{"formula": "alpha-MnSO4", "xc": "PBEsol", "remark": "without LO-TO splitting", "highest Γ-point phonon frequency [1/cm]": 1196}
{"formula": "ordered Mg1.5Zn0.5Au", "sg": "Cmmm", "xc": "SevenNet-l3i5 (machine-learned potential)", "remark": "without LO-TO splitting", "highest Γ-point phonon frequency [1/cm]": 238}
{"formula": "V2Nb2O7", "sg": "C2/m", "xc": "PET-OMat-S (machine-learned potential)", "remark": "without LO-TO splitting", "highest Γ-point phonon frequency [1/cm]": 833}
{"formula": "C6H7NO3", "sg": "P2_1/m", "case": "external pressure of 1.5 GPa", "xc": "PET-OMAD-S+D3(BJ) (machine-learned potential)", "remark": "without LO-TO splitting", "highest Γ-point phonon frequency [1/cm]": 3145}
{"formula": "Ga6P2AsSb3", "sg": "P3m1", "xc": "PBEsol", "remark": "without LO-TO splitting", "highest Γ-point phonon frequency [1/cm]": 350}
{"formula": "Co2O3", "sg": "Ia-3", "xc": "PBEsol", "remark": "without LO-TO splitting", "highest Γ-point phonon frequency [1/cm]": 696}
{"formula": "Cu5Zn2Ga", "sg": "I4/mmm", "xc": "MACE-MPA-0 (machine-learned potential)", "remark": "without LO-TO splitting", "highest Γ-point phonon frequency [1/cm]": 205}
{"formula": "MgTa2O6", "sg": "Cmmm", "xc": "PET-OMat-S (machine-learned potential)", "remark": "without LO-TO splitting", "highest Γ-point phonon frequency [1/cm]": 856}
{"formula": "Pd4Tl3", "sg": "R-3", "xc": "PBEsol", "remark": "without LO-TO splitting", "highest Γ-point phonon frequency [1/cm]": 189}
{"formula": "Hg3Zn3Se4Te2", "sg": "P3m1", "xc": "PET-OMAD-S (machine-learned potential)", "remark": "without LO-TO splitting", "highest Γ-point phonon frequency [1/cm]": 224}
{"formula": "Sb2GaPAs2", "sg": "Imm2", "xc": "PBEsol", "remark": "without LO-TO splitting", "highest Γ-point phonon frequency [1/cm]": 320}
{"formula": "ZrRu3N4", "sg": "Cmmm", "xc": "MACE-MPA-0 (machine-learned potential)", "remark": "without LO-TO splitting", "highest Γ-point phonon frequency [1/cm]": 448}
{"formula": "FeCo3Pd", "sg": "P2_1/m", "xc": "MACE-MPA-0 (machine-learned potential)", "remark": "without LO-TO splitting", "highest Γ-point phonon frequency [1/cm]": 217}
{"formula": "GaVO4", "sg": "C2/m", "xc": "PET-OMat-S (machine-learned potential)", "remark": "without LO-TO splitting", "highest Γ-point phonon frequency [1/cm]": 918}
{"formula": "Nb2PtAg3", "sg": "Pmm2", "xc": "PET-OMat-S (machine-learned potential)", "remark": "without LO-TO splitting", "highest Γ-point phonon frequency [1/cm]": 209}
{"formula": "TiWS2Se2", "sg": "P-3m1", "xc": "rVV10", "remark": "without LO-TO splitting", "highest Γ-point phonon frequency [1/cm]": 388}